crystal & symmetry & case & theory & result \\
\hline
Ag2CdGeTe4 & I-4 & - & HSE06+D3 & calculated band gap 0.96 eV \\
BiInS2 & P63/mmc & (0001) surface & r²SCAN+rVV10 & surface energy 0.26 J m⁻² \\
L12 Ni$_3$Pt (110) surface & #221 & - & r2SCAN & surface energy 2.26 J m⁻² \\
Cs$_6$TaVTe$_8$ & #31 & - & HSE06 & calculated band gap 1.92 eV \\
Sc$_2$BiO & #129 & - & r2SCAN & bulk modulus B 94 GPa \\
LiBe$_4$ & #87 & - & r2SCAN & volumetric mass density 1.53 g/cm3; decomposition energy (negative if stable) 95 meV per atom; E$_{coh}$ per atom 3.26 eV atom⁻¹; Fermi-level density of states 0.20 per eV per atom \\
AlReO4 & C2/m & - & r2SCAN & shear modulus G 146 GPa; tensile modulus 370 GPa \\
Ca$_3$MoN$_3$ & #176 & - & r2SCAN & V/N 17.6 Å³ per atom \\
ZnGaON & R3m & - & G0W0@r²SCAN (with r²SCAN's spin-orbit coupling added) & calculated G0W0+SOC direct band gap 2.84 eV; calculated G₀W₀+SOC gap difference E$_g$(direct) − E$_g$(fundamental) 0.00 eV \\
TiNb$_2$ & #164 & - & r²SCAN+rVV10 & shear modulus G 43 GPa; tensile modulus 118 GPa \\
BaSrHgSn & #38 & - & r2SCAN & magnetic moment per atom 0.00 μB/atom \\
Ba4Ta6O19 & I23 & - & r2SCAN & volumetric mass density 7.24 g/cm3; decomposition energy (negative if stable) 38 meV per atom; E$_{coh}$ per atom 7.04 eV atom⁻¹ \\
Cr$_2$SiO$_5$ & #2 & temperature: 600 & Boltzmann equation in r²SCAN & average relative linewidth ⟨Γ/ω⟩ at 600 K from the r2SCAN phonon Boltzmann equation 1.52 %; fraction of the phonon thermal conductivity carried by interband tunneling at 600 K (r2SCAN BTE) 5.26 % \\
RbReO4 & I41/a & temperature: 300 & Boltzmann equation in PET-MAD, on a structure that the potential relaxed and DFT didn't & MLIP-predicted mean relative line width of the phonon modes at room temperature from the Peierls-Boltzmann equation 14.59 % \\
NaPrSnSe3 & Imm2 & (10-1) surface & r²SCAN+rVV10 & surface energy 0.45 J m⁻² \\
LiTaRe$_4$ & #216 & - & r2SCAN & enthalpy of formation 0.09 eV atom⁻¹ \\